Simulation summary

Formula; Symmetry; System; Method; Result
NbTi5C6; P-3m1; neutral interstitial O atom, 48-atom supercell; r²SCAN; greatest distance moved by any host atom 0.231 Å
Sn5Ge5Si2; P3m1; -; r²SCAN; calculated E_gap (HOMO-LUMO) 0.000 eV